Q: What does r2SCAN give for YbPt2Si2 (space group I4/mmm) (remark: elastically unstable)?
A: The elastic constant (C11) is 188 GPa, the elastic constant (C12) is 66.6 GPa, the elastic constant (C13) is 128 GPa, the elastic constant (C33) is 244 GPa, the elastic constant (C44) is 65.8 GPa and the elastic constant (C66) is -28.1 GPa.

Task: estimate the r2SCAN result for KBS2 (potassium metathioborate) (space group R-3c, rhombohedral).
Answer: elastic constant (C11) 34.0 GPa, elastic constant (C12) 18.8 GPa, elastic constant (C13) 11.9 GPa, elastic constant (C33) 19.0 GPa, elastic constant (C44) 5.3 GPa and elastic constant (C14) -1.4 GPa

Task: estimate the r2SCAN+U result for Fe2O5Te (space group P21/c, monoclinic).
Answer: elastic constant (C44) 67.0 GPa, elastic constant (C55) 59.2 GPa, elastic constant (C66) 40.0 GPa, elastic constant (C15) 4.9 GPa, elastic constant (C25) -6.3 GPa and elastic constant (C35) -8.8 GPa

Task: estimate the r2SCAN result for WRh3 (space group P63/mmc).
Answer: elastic constant (C11) 512 GPa, elastic constant (C12) 193 GPa, elastic constant (C13) 211 GPa, elastic constant (C33) 565 GPa and elastic constant (C44) 130 GPa

Task: estimate the r2SCAN+U result for F5SrTi (space group C2/c, monoclinic) (remark: elastically unstable).
Answer: elastic constant (C44) 13.6 GPa, elastic constant (C55) 42.0 GPa, elastic constant (C66) -1.3 GPa, elastic constant (C15) -17.2 GPa, elastic constant (C25) -11.5 GPa and elastic constant (C35) -15.3 GPa

Q: What does r2SCAN+rVV10 give for S2Sb (space group P21, monoclinic)?
A: The elastic constant (C44) is 14.2 GPa, the elastic constant (C55) is 23.3 GPa, the elastic constant (C66) is 15.2 GPa, the elastic constant (C15) is -4.7 GPa, the elastic constant (C25) is -1.1 GPa and the elastic constant (C35) is 8.9 GPa.

Q: What does r2SCAN+U give for CrGeNbO6 (space group P42nm, tetragonal)?
A: The elastic constant (C11) is 304 GPa, the elastic constant (C12) is 199 GPa, the elastic constant (C13) is 156 GPa, the elastic constant (C33) is 493 GPa, the elastic constant (C44) is 114 GPa and the elastic constant (C66) is 234 GPa.

Q: What does r2SCAN give for In2S7Sn3 (space group P21/m, monoclinic)?
A: The elastic constant (C44) is 25.5 GPa, the elastic constant (C55) is 24.5 GPa, the elastic constant (C66) is 18.8 GPa, the elastic constant (C15) is 2.0 GPa, the elastic constant (C25) is -1.6 GPa and the elastic constant (C35) is -3.1 GPa.

Task: estimate the r2SCAN+rVV10 result for ordered ZnSnSb0.5P1.5 (space group C2, monoclinic).
Answer: elastic constant (C44) 50.3 GPa, elastic constant (C55) 34.8 GPa, elastic constant (C66) 49.6 GPa, elastic constant (C15) -11.9 GPa, elastic constant (C25) 0.0 GPa and elastic constant (C35) 11.6 GPa

Q: What does r2SCAN give for Sc4Ti3O12 (space group P1)?
A: The elastic constant (C11) is 265 GPa, the elastic constant (C12) is 137 GPa, the elastic constant (C13) is 143 GPa, the elastic constant (C22) is 297 GPa, the elastic constant (C23) is 114 GPa and the elastic constant (C33) is 296 GPa.

Task: estimate the r2SCAN result for Ag2Ga4Sr3 (space group C2/m, monoclinic).
Answer: elastic constant (C46) -2.4 GPa

Q: What does r2SCAN give for Sb3Sn3Zr10 (space group P-62m, hexagonal)?
A: The elastic constant (C11) is 163 GPa, the elastic constant (C12) is 122 GPa, the elastic constant (C13) is 45.4 GPa, the elastic constant (C33) is 222 GPa and the elastic constant (C44) is 25.5 GPa.